1. Cu2ScSi2 (space group I4/mmm, No. 139), Zr-for-Sc substitution (Zr_Sc), 1 of 5 replaced: r²SCAN unit-cell edge length a 3.800 angstrom, length of lattice vector c 10.01 angstrom, avg. dopant–NN distance (16 neighbors) 3.030 angstrom, relative change in volume per atom -0.388 %
2. TiLaO3 (space group R-3c, No. 167), Cl-for-O substitution (Cl_O), 1 of 18 replaced: r²SCAN DOS near EF (about ±0.4 eV) 0.536 states/eV per atom
3. Ga2IrLa5 (space group Pbam, No. 55): SevenNet-0 (machine-learned potential) frequency of the lowest Γ-point optical mode (negative values denote imaginary frequencies) -25.05 cm⁻¹
4. Pb5S4Se (110) surface (space group I4/m, No. 87), 13.3-Å-thick slab: AM05 electron affinity 3.29 eV